Q: What does r²SCAN give for the (0001) surface of NaHf2Be3 [R-3m]?
A: The surface energy per unit area is 0.1 J/m2.

Task: estimate the r²SCAN result for Pb2OsO6 [No. 225].
Answer: formation energy -1.0 eV/atom

Q: What does r²SCAN give for LaAgO2 [No. 166]?
A: The formation energy is -2.4 eV/atom.

Task: estimate the r²SCAN+rVV10 result for orthorhombic LaScO3 [Pnma].
Answer: net magnetic moment μ 0.0 μ_B/atom

Task: estimate the r²SCAN result for Bi2GeMoO8 [No. 11].
Answer: area-weighted mean surface energy from the Wulff construction 0.28 J/m2, area fraction of the dominant facet family in the Wulff shape 55 %, flatness of the Wulff construction 1.95, elongation of the Wulff polyhedron 1.42, sphericity of the equilibrium crystal shape 0.76 and formation energy E_f of 5 nm NPs -1.677 eV/atom

Q: What does r²SCAN give for Ca3Ta4O12F2 [No. 166]?
A: The theoretical density is 6.30 g/cm^3, the energy relative to the most stable decomposition products is 21 meV atom⁻¹ and the cohesive energy is 6.93 eV/atom.

Task: estimate the r²SCAN result for Y3RuO7 [No. 20].
Answer: bulk modulus B 148 GPa

Task: estimate the r²SCAN result for TbCo2As2 [No. 139].
Answer: cell volume per atom 16 Å3/atom